We ran rev-vdW-DF2 on bond cleavage in SiH2I2* giving SiHI2* + H* on Si-terminated C54-TiSi2(111) after preadsorption of 5.9 I atoms nm⁻² (periodic surface cell of 1.36 square nanometres) (remark: this method missed its lab check on clean surfaces' barriers; the surface itself rearranges; the layer rearranges into a higher form than its reference, and a lower one may exist; the layer has a lower arrangement that the search missed; only an estimate, as no saddle converged) and found that its reverse activation barrier from the separately adsorbed products is 1.32 eV.